Computed values

(10-10)-oriented Ga2Cu3Y surface (space group P63/mmc, no. 194), 3.5 Å thick layer | r2SCAN meta-GGA | work function 4.1 eV
MgHfIr2 (space group Fm-3m), (110) surface, 6.7 Å film | r2SCAN meta-GGA | work function 4.5 eV
(100)-oriented Al2PdZr2 surface (space group P4/mbm, no. 127), 9.7 Å thick layer | HSE12 | work function 3.4 eV
(110)-oriented half-Heusler RuZrSb surface, 19.9 Å thick layer | r²SCAN+SOC | work function 3.9 eV
(001)-oriented NiVGe surface (space group P21/m, no. 11), 6.7 Å thick layer | DFT-LDA | work function 4.7 eV
Ge2Si3C5, lead-on-silicon substitution (site 2 of 3) in a sheet, 1 of 12 replaced | GGA-PBEsol (remark: doubtful) | work function 4.5 eV
BaAuIn2Si (space group I4mm), (100) surface, 4.6 Å film | HSE06 hybrid DFT | work function 3.6 eV
BaPd2SnSb (space group P21/m), (010) surface, 4.7 Å film | GGA-PBEsol | work function 3.7 eV
(010)-oriented VTi2Si3 surface (space group Amm2, no. 38), 5.6 Å thick layer | GGA-PBEsol | work function 4.6 eV
(110)-oriented IrCr5 surface (space group P4/mmm, no. 123), 4.0 Å thick layer | PBEsol+SOC (remark: doubtful) | work function 4.9 eV
HfPtNiIn (space group F-43m), (110) surface, 6.8 Å film | HSE06 hybrid DFT | work function 4.2 eV
(010)-oriented IrFe5 surface (space group Cmmm, no. 65), 8.6 Å thick layer | GGA-PBEsol | work function 4.0 eV
AlAu2, film, in (110) orientation,, around 10 Å in thickness | SCAN+rVV10 | work function 4.8 eV
(10-11)-oriented ZrBe2 surface (space group P6/mmm, no. 191), 9.2 Å thick layer | HISS (remark: doubtful: the cells may differ in a second way, such as a distortion that only some of them made, so their differences needn't come from the stated change) | work function 3.6 eV
CuSnBaSe3, film, in (001) orientation,, thickness t ≈ 9 Å (ordered-cell indices), Te substitution at the outermost Se sites | HSE06 hybrid DFT (remark: doubtful) | work function 5.0 eV
(110)-oriented ZnAg2Mg surface (space group Fm-3m, no. 225), 6.8 Å thick layer | r2SCAN meta-GGA | work function 4.3 eV
W3NbS8 (space group Pm, no. 6), nanosheet, thickness of 2 layers | rVV10 | work function 5.9 eV
(001)-oriented BiNiSe surface (space group P213, no. 198), 12.3 Å thick layer | r2SCAN meta-GGA | work function 4.4 eV
(110)-oriented AgBa2 surface (space group I4/mmm, no. 139), 11.5 Å thick layer | r2SCAN meta-GGA | work function 2.3 eV
(001)-oriented CuAu2 surface (space group I4/mmm, no. 139), 17.2 Å thick layer | TASK | work function 4.6 eV
TiPd (space group P21/m), (010) surface, 13.6 Å film | MS-PBEl | work function 4.1 eV
(001)-oriented CoHfGe surface (space group Pnma, no. 62), 3.6 Å thick layer | r2SCAN meta-GGA | work function 3.7 eV
(10-10)-oriented Sn2InPd2Au surface (space group P-3m1, no. 164), 11.9 Å thick layer | r²SCAN+SOC | work function 4.4 eV
Hf2RuRh (space group Fm-3m), (110) surface, 4.6 Å film | r2SCAN meta-GGA | work function 4.1 eV